crystal; symmetry; system; method; remark; result; observed
Ac₂RaO₄; #122; -; r2SCAN meta-GGA; -; volume 18.6 Å³ per atom; -
K3Ba3Bi2Sb; Imm2; -; HSE06 hybrid DFT; -; calculated least direct gap 1.46 eV; -
MgO₄H₂; #14; -; HSE06 hybrid DFT; -; calculated band gap 5.42 eV; -
BiAlF6; R-3m; -; r2SCAN meta-GGA; -; calculated band gap 5.27 eV; -
CuPtRhFe; #99; -; r2SCAN meta-GGA; -; net moment 1.14 μB per atom; -
Cs2NaGaF6; R-3m; -; r2SCAN meta-GGA; -; net moment 0.00 μB per atom; -
B1 LiF; -; share: 50; PBE0 with 50% exact exchange; -; band gap by PBE0 with 50% exact exchange 15.58 eV; band gap = 13.6 eV (direct)
GaTeI; #160; -; r2SCAN meta-GGA; -; energy of formation -0.49 eV per atom; -
TiMg₂O₄; #91; -; PBE0; -; "calculated least direct gap 6.08 eV; density 3.57 g/cm³"; density = 3.52 g/cm³ (tetragonal)
BiBO3; R3m; -; HSE06 hybrid DFT; -; calculated least direct gap 4.65 eV; -
Nd(OH)₃·H₂O; #62; -; r2SCAN+rVV10; 4f moments left out; net moment 0.00 μB per atom; -
Fe₂NBr₃; #12; -; r2SCAN+U+rVV10; -; volume 25.5 Å³ per atom; -